## baddeleyite-type HfO2, Co replacing Hf, charge 0, spin 5/2, about C1 symmetry, nucleus: Co with 6 O at 1.85 to 2.14 Å, part of the defect and with the most spin
HSE results
remark: transition-metal guests' couplings missed their lab check; a lower, rearranged state exists; the orbital term is left out, and may be large
principal component of A(⁵⁹Co) with the smallest absolute value: -62.5 MHz
cobalt-59 hyperfine coupling tensor eigenvalue with the second-largest absolute value: -159 MHz
⁵⁹Co principal hyperfine coupling constant of largest magnitude: -182 MHz
core-polarisation part of A_iso(⁵⁹Co): -167 MHz

## bixbyite In2O3 [Ia-3], Co on In's site, charge +1, spin 1/2, on the In site with 6 O at a mean 2.18 Å, about S6 symmetry, nucleus: Co with 6 O at 1.94 Å, part of the defect and with the most spin
HSE results
remark: transition-metal guests' couplings missed their lab check; the orbital term is left out, and may be large
principal component of A(⁵⁹Co) with the smallest absolute value: 167 MHz
cobalt-59 hyperfine coupling tensor eigenvalue with the second-largest absolute value: -207 MHz
⁵⁹Co principal hyperfine coupling constant of largest magnitude: -207 MHz
core-polarisation part of A_iso(⁵⁹Co): -351 MHz